aluminum (Al) (Fm3̄m) (under a constant hydrostatic pressure of 8 GPa, in tension along [100], other stresses relaxed, stress and strain counted from the hydrostatic state) was studied in r²SCAN (remark: past the first instability in r2SCAN), where its σ_true at 17.5% tensile strain equals 17.4 GPa, its σ_true at 20% tensile strain equals 18.9 GPa, its σ_true at 22.5% tensile strain equals 20.3 GPa, its σ_true at 25% tensile strain equals 21.4 GPa, its σ_true at 27.5% tensile strain equals 22.2 GPa and its σ_true at 30% tensile strain equals 22.8 GPa. Within r²SCAN, CoSi2 (Fm-3m) (fluorite-type structure, under a constant hydrostatic pressure of 4 GPa, in tension along [111], other stresses relaxed, stress and strain counted from the hydrostatic state) (remark: the structure may change to another form before the highest stress) is found to have a σ_true at 22.5% tensile strain of 34.7 GPa. Within RPBE, titanium nitride (TiN) (Fm3̄m) (under a constant hydrostatic pressure of 8 GPa, in tension along [100], other stresses relaxed, stress and strain counted from the hydrostatic state) (remark: past the first instability in r2SCAN) is found to have a σ_true at 10% tensile strain of 32.3 GPa, a σ_true at 12.5% tensile strain of 34.2 GPa, a σ_true at 15% tensile strain of 34.6 GPa, a σ_true at 17.5% tensile strain of 34.1 GPa and a σ_true at 20% tensile strain of 33.0 GPa. An ordered substitutional alloy with As occupying 1/32 of the Si sites in silicon (Si) (Fd3̄m) (neutral Si31As cell of symmetry I-43m, in tension along [111], other stresses relaxed) was studied in RPBE, where its σ_true at 1% tensile strain equals 1.40 GPa, its σ_true at 2.5% tensile strain equals 3.58 GPa, its σ_true at 5% tensile strain equals 7.24 GPa, its σ_true at 7.5% tensile strain equals 10.6 GPa, its σ_true at 10% tensile strain equals 13.2 GPa and its σ_true at 12.5% tensile strain equals 15.0 GPa. An ordered substitutional alloy with Si occupying 1/8 of the Al sites in aluminum nitride (AlN) (P6₃mc) (wurtzite structure, neutral Al7SiN8 cell of symmetry P3m1, in tension along [0001], other stresses relaxed) was studied in RPBE, where its σ_true at 1% tensile strain equals 2.60 GPa, its σ_true at 2.5% tensile strain equals 6.76 GPa, its σ_true at 5% tensile strain equals 13.8 GPa, its σ_true at 7.5% tensile strain equals 20.2 GPa, its σ_true at 10% tensile strain equals 24.9 GPa and its σ_true at 11.2% tensile strain equals 26.1 GPa. Within RPBE, tantalum nitride (TaN) (P6̄m2) (WC-type structure, under a constant hydrostatic pressure of 4 GPa, in tension along [0001], other stresses relaxed, stress and strain counted from the hydrostatic state) is found to have a σ_true at 1% tensile strain of 7.34 GPa, a σ_true at 2.5% tensile strain of 17.7 GPa, a σ_true at 5% tensile strain of 33.5 GPa, a σ_true at 7.5% tensile strain of 47.5 GPa, a σ_true at 10% tensile strain of 60.0 GPa and a σ_true at 12.5% tensile strain of 70.9 GPa. An ordered substitutional alloy with B occupying 1/16 of the Ge sites in germanium (Ge) (Fd3̄m) (neutral Ge15B cell of symmetry F-43m, in tension along [111], other stresses relaxed) was studied in RPBE, where its σ_true at 13.8% tensile strain equals 10.8 GPa, its σ_true at 14.5% tensile strain equals 11.0 GPa, its σ_true at 15% tensile strain equals 11.0 GPa, its σ_true at 15.3% tensile strain equals 10.8 GPa, its σ_true at 15.6% tensile strain equals 10.6 GPa and its σ_true at 16.2% tensile strain equals 10.8 GPa. MoSi2 (I4/mmm) (C11b structure, in uniaxial strain normal to (100), lateral lattice held) was studied in r²SCAN (remark: past the first instability in r2SCAN), where its σ_true at 18% tensile strain equals 44.2 GPa, its σ_true at 21% tensile strain equals 45.5 GPa and its σ_true at 24% tensile strain equals 44.5 GPa. An ordered substitutional alloy with Ge occupying 1/8 of the Ga sites in gallium arsenide (GaAs) (F4̄3m) (neutral Ga7GeAs8 cell of symmetry F-43m, in tension along [111], other stresses relaxed) was studied in r²SCAN, where its σ_true at 15% tensile strain equals 11.5 GPa, its σ_true at 16.7% tensile strain equals 11.7 GPa, its σ_true at 17.5% tensile strain equals 11.6 GPa, its σ_true at 18.8% tensile strain equals 11.4 GPa and its σ_true at 20% tensile strain equals 10.9 GPa. nickel monoaluminide (NiAl) (Pm3̄m) (under a constant hydrostatic pressure of 4 GPa, in tension along [111], other stresses relaxed, stress and strain counted from the hydrostatic state) was studied in r²SCAN (remark: past the first instability in r2SCAN), where its σ_true at 30% tensile strain equals 28.0 GPa and its σ_true at 32.5% tensile strain equals 27.4 GPa. CdTe (F-43m) (in tension along [110], other stresses relaxed) was studied in RPBE, where its σ_true at 30% tensile strain equals 4.51 GPa, its σ_true at 32.5% tensile strain equals 4.46 GPa and its σ_true at 35% tensile strain equals 4.38 GPa. Within r2SCAN+rVV10, molybdenum disulfide (MoS₂) (P6₃/mmc) (2H polytype, in tension along [2-1-10], other stresses relaxed) (remark: the structure may change to another form before the highest stress) is found to have a σ_true at 20% tensile strain of 18.3 GPa, a σ_true at 22.5% tensile strain of 18.1 GPa and a σ_true at 25% tensile strain of 17.5 GPa. silicon nitride (Si₃N₄) (P6₃/m) (β-Si3N4-type structure, in tension along [2-1-13], other stresses relaxed) was studied in r²SCAN, where its σ_true at 1% tensile strain equals 3.15 GPa, its σ_true at 2.5% tensile strain equals 7.89 GPa, its σ_true at 5% tensile strain equals 15.7 GPa, its σ_true at 7.5% tensile strain equals 23.2 GPa, its σ_true at 10% tensile strain equals 30.2 GPa and its σ_true at 12.5% tensile strain equals 36.6 GPa. gallium nitride (GaN) (P6₃mc) (wurtzite structure, in tension along [10-10], other stresses relaxed) was studied in r²SCAN, where its σ_true at 15% tensile strain equals 37.2 GPa, its σ_true at 17.5% tensile strain equals 39.6 GPa, its σ_true at 20% tensile strain equals 38.9 GPa and its σ_true at 22.5% tensile strain equals 25.5 GPa. Within RPBE, barium titanate (BaTiO₃) (P4mm) (tetragonal perovskite structure, in tension along [100], other stresses relaxed) (remark: in r2SCAN the structure is unstable, or nearly so, even before it's strained) is found to have a σ_true at 15% tensile strain of 14.0 GPa, a σ_true at 17.5% tensile strain of 14.8 GPa, a σ_true at 20% tensile strain of 15.4 GPa, a σ_true at 22.5% tensile strain of 15.7 GPa, a σ_true at 25% tensile strain of 15.8 GPa and a σ_true at 27.5% tensile strain of 15.7 GPa. Within RPBE, copper (Cu) (Fm3̄m) (under a constant hydrostatic tension of 2 GPa, in tension along [100], other stresses relaxed, stress and strain counted from the hydrostatic state) (remark: past the first instability in r2SCAN) is found to have a σ_true at 27.5% tensile strain of 18.6 GPa, a σ_true at 30% tensile strain of 19.2 GPa, a σ_true at 32.5% tensile strain of 19.5 GPa, a σ_true at 35% tensile strain of 19.6 GPa, a σ_true at 37.5% tensile strain of 19.5 GPa and a σ_true at 40% tensile strain of 19.2 GPa. Within r²SCAN, tungsten (W) (Im3̄m) (in uniaxial strain normal to (100), lateral lattice held) (remark: past the first instability in r2SCAN) is found to have a σ_true at 36% tensile strain of 55.2 GPa. nickel monosilicide (NiSi) (Pnma) (MnP-type structure, axes b < a < c, in tension along [100], other stresses relaxed) was studied in GGA-PBEsol (remark: not well converged with the k-mesh, so an early peak may not be real), where its σ_true at 27.5% tensile strain equals 18.2 GPa. Within r²SCAN, tungsten disilicide (WSi₂) (I4/mmm) (C11b structure, in uniaxial strain normal to (100), lateral lattice held) (remark: past the first instability in r2SCAN) is found to have a σ_true at 18% tensile strain of 45.9 GPa, a σ_true at 21% tensile strain of 46.8 GPa, a σ_true at 24% tensile strain of 46.4 GPa and a σ_true at 27% tensile strain of 45.4 GPa. titanium aluminide (TiAl) (P4/mmm) (L10 structure, in tension along [001], other stresses relaxed) was studied in RPBE (remark: past the first instability in r2SCAN), where its σ_true at 20% tensile strain equals 20.5 GPa, its σ_true at 22.5% tensile strain equals 22.3 GPa, its σ_true at 25% tensile strain equals 23.8 GPa, its σ_true at 27.5% tensile strain equals 24.9 GPa, its σ_true at 30% tensile strain equals 25.8 GPa and its σ_true at 32.5% tensile strain equals 26.3 GPa. Within GGA-PBEsol, carbon (C) (Fd3̄m) (under a constant hydrostatic pressure of 4 GPa, in tension along [111], other stresses relaxed, stress and strain counted from the hydrostatic state) is found to have a σ_true at 1% tensile strain of 12.0 GPa, a σ_true at 2.5% tensile strain of 28.6 GPa, a σ_true at 5% tensile strain of 52.5 GPa, a σ_true at 7.5% tensile strain of 71.4 GPa, a σ_true at 10% tensile strain of 85.0 GPa and a σ_true at 12.5% tensile strain of 92.6 GPa. silica (SiO₂) (P3₁21) (α-quartz structure, in tension along [10-10], other stresses relaxed) was studied in RPBE, where its σ_true at 1% tensile strain equals 0.90 GPa, its σ_true at 2.5% tensile strain equals 2.46 GPa, its σ_true at 3.8% tensile strain equals 4.09 GPa, its σ_true at 5% tensile strain equals 5.81 GPa, its σ_true at 7.5% tensile strain equals 9.51 GPa and its σ_true at 10% tensile strain equals 13.3 GPa. Within r2SCAN+rVV10, tungsten diselenide (WSe₂) (P6₃/mmc) (2H polytype, in tension along [0001], other stresses relaxed) is found to have a σ_true at 1% tensile strain of 0.43 GPa, a σ_true at 2.5% tensile strain of 0.90 GPa, a σ_true at 5% tensile strain of 1.36 GPa, a σ_true at 7.5% tensile strain of 1.62 GPa, a σ_true at 8.8% tensile strain of 1.71 GPa and a σ_true at 9.4% tensile strain of 1.70 GPa. InP (F-43m) (in tension along [211], other stresses relaxed) was studied in r²SCAN, where its σ_true at 1% tensile strain equals 0.93 GPa, its σ_true at 2.5% tensile strain equals 2.31 GPa, its σ_true at 5% tensile strain equals 4.54 GPa, its σ_true at 7.5% tensile strain equals 6.69 GPa, its σ_true at 10% tensile strain equals 8.62 GPa and its σ_true at 12.5% tensile strain equals 10.3 GPa.